Calculated properties

formula	space group	system	functional	remark	result
monoclinic Au3Ni4	C2/m, #12	ferromagnetic configuration	DFT (PBEsol)	-	density of states within about 0.4 eV of the Fermi energy 1.494 states/eV per atom; spin polarization ratio near the Fermi energy -41.68 %; largest on-site spin moment 0.442 μ_B
SnPt3S4Se4	P3m1	at 1 GPa	DFT-LDA	-	density of states within about 0.4 eV of the Fermi energy 0.163 states/eV per atom
cubic HfNb3Co8Cu4	Pm-3m, #221	-	AM05	-	density of states within about 0.4 eV of the Fermi energy 0.807 states/eV per atom
trigonal WVSSe2Te	P3m1, #156	-	DFT-LDA	-	density of states within about 0.4 eV of the Fermi energy 0.452 states/eV per atom; spin polarization ratio near the Fermi energy -7.83 %; largest on-site spin moment 0.688 μ_B
orthorhombic Sc6Ru3Au2	Immm, #71	-	r²SCAN+SOC	-	density of states within about 0.4 eV of the Fermi energy 0.478 states/eV per atom
trigonal In2PAs	P3m1, #156	-	HSE06 hybrid DFT	-	density of states within about 0.4 eV of the Fermi energy 0.263 states/eV per atom
hexagonal TaW3S8	P-6m2, #187	using the TaW3Se8 cell parameters	vdW-DF-C09	doubtful	density of states within about 0.4 eV of the Fermi energy 0.195 states/eV per atom
orthorhombic Mn2CuAu3	Cmmm, #65	+1.2% shear deformation between [001] and [100]	DFT (PBEsol)	-	density of states within about 0.4 eV of the Fermi energy 0.606 states/eV per atom; largest on-site spin moment 3.788 μ_B; E_strain 0.542 meV/atom; shear component of the stress tensor 0.951 GPa
HfZrTi6Mn4	I4/mmm	at 10 GPa	HSE06 hybrid DFT	doubtful: the average over energy may be far from the value at the Fermi level itself, and can even change the other way	density of states within about 0.4 eV of the Fermi energy 0.593 states/eV per atom
tetragonal dicobalt arsenide	I4/mmm, #139	-	DFT (PBEsol)	doubtful	density of states within about 0.4 eV of the Fermi energy 0.865 states/eV per atom
orthorhombic Nb2SeS	Fmm2, #42	-	OFR2	-	density of states within about 0.4 eV of the Fermi energy 0.677 states/eV per atom
RhCo3Ni2Ga6	I4/mmm	+3% biaxial strain in the (110) plane, other dimensions held	HSE06 hybrid DFT	-	density of states within about 0.4 eV of the Fermi energy 0.243 states/eV per atom; spin polarization ratio near the Fermi energy -2.17 %; largest on-site spin moment 1.679 μ_B